Simulation summary

crystal; system; theory; remark; result
freestanding (1̄01)-oriented monoclinic ZrO₂ (P21/c) thin film with a thickness of 8 cation layers; at -1.5% biaxial strain, bare; r2SCAN+rVV10; not checked against measurements; "surface formation energy (mean of both faces, relative to the equally strained crystal) 1.68 J/m^2; total energy minus that of the strain-free bulk P21/c structure 467.8 meV per cation; energy of the equally strained parent crystal relative to the unstrained bulk monoclinic (P21/c) phase 16.8 meV per cation; abs. face-to-face vacuum-level offset 0.00 eV"
freestanding (1̄11)-oriented monoclinic HfO₂ (P21/c) thin film with a thickness of 5 cation layers; with 1 × (O replaced by 2 F) on each face per 44 Å² cell; r2SCAN on r2SCAN+rVV10 geometries; not checked against measurements; "surface formation energy (mean of both faces, relative to the crystal and free HF and H2O at 0 K) 0.35 J/m^2; E_rel w.r.t. bulk monoclinic P21/c, HF(g) and H₂O(g) at 0 K 94.3 meV per cation; ΔE_rxn per O exchanged for 2 F (clean-slab reference, HF consumed, H₂O formed, negative if favored) -2.490 eV; abs. face-to-face vacuum-level offset 0.00 eV"
a free-standing (101) film of 5 cation layers cut from tetragonal (P42/nmc) Hf0.5Zr0.5O2; indexed on a 3.6 × 3.6 × 5.2 Å cell, Hf and Zr in alternate planes, with 6 H2O taken up on each face per 45 Å² cell; LDA on r2SCAN+rVV10 geometries; the same calculation in r2SCAN+rVV10 missed its lab check; "surface formation energy (mean of both faces, relative to the crystal and free H2O at 0 K) -1.46 J/m^2; total-energy change on adsorption per H₂O added to the pristine slab (negative if stabilizing) -1.362 eV"